DFT results

GGA-PBEsol run on SnHfSi2O8 (Imm2, no. 44) finished: electron effective mass = 0.33 m0
GGA-PBEsol run on LaLuO3 (P21/m), +2% biaxial strain in the (001) plane (remark: doubtful) finished: electron effective mass = 1.34 m0
GGA-PBEsol run on Sn2CO6 (C222, no. 21) finished: electron effective mass = 0.40 m0
PBE+D3 run on ordered Sn0.2Si0.8C (P3m1, no. 156) finished: electron effective mass = 0.33 m0
GGA-PBE run on YAlN2 (P3m1, no. 156) finished: electron effective mass = 0.30 m0
GGA-PBEsol run on GaVC2 (Cm, no. 8), under biaxial strain of +4.5% in the (001) plane (remark: doubtful: the gap is so narrow that the bands may be inverted) finished: electron effective mass = 1.74 m0
GGA-PBE run on NaLiC2 (Imm2), +2% biaxial strain in the (010) plane finished: electron effective mass = 0.80 m0
GGA-PBE run on Cd2Zn5S6Se (R3m) finished: electron effective mass = 0.13 m0
r2SCAN meta-GGA run on α-cristobalite SiO2, -1.2% [100] uniaxial strain finished: electron effective mass = 0.53 m0; vs lab value: SiO2 (amorphous): electron mass = 0.5 m_e (film, tunnelling effective mass, thermally grown thin oxide, Fowler-Nordheim tunnelling)
PBE+U+D3(BJ)-ATM run on BaSc2HfO6 (R32, no. 155) finished: electron effective mass = 0.51 m0
r2SCAN meta-GGA run on Ba3Sn2TiO9 (P4/mmm), -1.6% biaxial strain in the (100) plane finished: electron effective mass = 0.73 m0
r2SCAN meta-GGA run on InSbO4 (P3121, no. 152) finished: electron effective mass = 0.34 m0
rev-vdW-DF2 run on ordered CrCl1.5I1.5 (Amm2, no. 38) (remark: doubtful) finished: electron effective mass = 1.21 m0
GGA-PBEsol run on ordered NaCl0.6Br0.4 (Immm, no. 71), lattice parameters set to Ag5Cl3Br2 values finished: electron effective mass = 0.34 m0
r2SCAN meta-GGA run on Pb2HfSnO6 (P4mm) finished: electron effective mass = 0.35 m0
PW91 run on SnSi2O6 (C222, no. 21) finished: electron effective mass = 0.71 m0
r2SCAN meta-GGA run on SnZrSe4 (I-4, no. 82), under biaxial strain of +3% in the (001) plane finished: electron effective mass = 0.67 m0
r2SCAN meta-GGA run on CsPt2Te3 (R-3m, no. 166) finished: electron effective mass = 0.30 m0
GGA-PBEsol run on ordered Si0.5Ge0.5 (P63mc, no. 186) (remark: doubtful: the gap is so narrow that the bands may be inverted) finished: electron effective mass = 0.05 m0
r2SCAN meta-GGA run on Hf2SnGeO8 (Cmmm), +1.5% biaxial strain in the (010) plane finished: electron effective mass = 0.34 m0
PBEsol+D3 run on BaSrIn2O5 (Cc, no. 9) finished: electron effective mass = 0.26 m0
GGA-PBEsol run on BaSrZr2O6 (Amm2, no. 38), +3% (100) biaxial strain, out-of-plane dimension fixed finished: electron effective mass = 0.62 m0
GLLB-SC run on LiBeAs (P4/nmm, no. 129), -1% [100] uniaxial strain finished: electron effective mass = 0.32 m0
WC run on AcBr3 (P63/m, no. 176) finished: electron effective mass = 0.82 m0